With r2SCAN+rVV10, we obtain for a Hf atom (bonded to 4 O, and to 2 O of the surface) of intact adsorbed Hf(OiPr)4 on hydroxylated m-HfO2(-111) slab with 2.3 singly coordinated and 2.3 bridge-bonded OH groups per nm² of surface (coverage 0.57 per nm²) a shortest Hf–O bond of 1.92 Å, a maximum Hf–O bond length of 2.11 Å, a closest Hf–O contact distance to the surface of 2.23 Å, a largest Hf(adsorbate)–O(surface) bond distance of 2.27 Å and a Δz above the uppermost heavy atom of the adsorbate-free surface of 1.0 Å.